First-principles data

compound & theory & remark & energy change on segregation from the lowest-energy site in bulk Cu (negative if energetically favourable) [eV] \\
\hline
Mn diffusion along the Σ27 (115)[1-10] symmetric tilt grain boundary in fcc Cu & RPBE & the same calculation in r2SCAN missed its lab check & -0.18 \\